formula & symmetry & system & theory & D(E) averaged from about 0.2 eV below to about 0.2 eV above EF [states/eV per atom] \\
\hline
Cu2NiSn & Cmcm & (001) surface, 4.3 Å film & PBE & 0.614 \\